First-principles data

When SiH$_3$SiH$_2$ adsorbed on the Rh(211) surface with 1.7 preadsorbed acetylacetonate ligands per nm² (1.78 nm² cell, acac: acetylacetonate) is calculated with rev-vdW-DF2 (remark: this method missed its lab check on clean surfaces; an adsorbed state may be short-lived; the clean surface was searched harder than the layer; the clean surface's cell may differ in width), the coverage-induced change in adsorption energy from the clean surface (positive if weaker) is 1.00 eV.
When atomic I adsorbed on Ru(0001) precovered with 0.6 cymene per nm² (1.59 nm² cell, cymene: p-cymene) is calculated with r2SCAN+rVV10//rev-vdW-DF2 (remark: the same calculation in rev-vdW-DF2 missed its lab check on clean surfaces; the clean surface's cell may differ in width), the coverage-induced change in adsorption energy from the clean surface (positive if weaker) is 0.13 eV.
We ran optB88-vdW//rev-vdW-DF2 on adsorbed C$_2$H$_5$ on Ir(111) bearing 1.9 preadsorbed 1,1,1,5,5,5-hexafluoroacetylacetonate (hfac) groups per nm² (1.61 nm² cell, hfac: hexafluoroacetylacetonate) (remark: the same calculation in rev-vdW-DF2 missed its lab check on clean surfaces; the clean surface's cell may differ in width) and found that its coverage-induced change in adsorption energy from the clean surface (positive if weaker) is -0.04 eV.
We ran rev-vdW-DF2 on CH$_3$O adsorbed on the Mo(110) surface with 2.3 preadsorbed acetylacetonate ligands per nm² (1.75 nm² cell, acac: acetylacetonate) (remark: this method missed its lab check on clean surfaces; the layer has a lower arrangement that the search missed; the clean surface's cell may differ in width) and found that its coverage-induced change in adsorption energy from the clean surface (positive if weaker) is 0.20 eV.